First-principles data

Q: What does r²SCAN, from the optical spectrum give for Y3Ge3Si2 (space group P-62m)?
A: The plasma energy of the free electrons is 3.56 eV.

Q: What does r²SCAN, from the optical spectrum give for AgGa2Sc3 (space group P-3m1)?
A: The plasma energy of the free electrons is 2.68 eV.

Q: What does DFT (r2SCAN) give for Cu2Sb2Sr (space group I4/mmm)?
A: The energy of formation is -0.45 eV per atom.

Q: What does DFT (r2SCAN) give for the (110) facet of Cs2NdO15P5 (space group Cc) (remark: may be polar)?
A: The surface energy is 0.74 J/m².

Q: What does DFT (r2SCAN) give for CaSnZn (space group P63mc)?
A: The energy of formation is -0.59 eV per atom.

Q: What does r²SCAN+rVV10 give for MnIn2F6 (space group P-1)?
A: The theoretical band gap is 2.15 eV.

Q: What does DFT-PBEsol give for RuSn4 (space group Ccce)?
A: The volume is 22.7 Å³ per atom.

Task: estimate the DFT (r2SCAN) result for Ni2O5Zn (space group C2/m).
Answer: density 5.14 g/cm³, energy above competing phases 140 meV/atom, cohesive energy 4.10 eV/atom and states at Fermi level 0.12 per eV per atom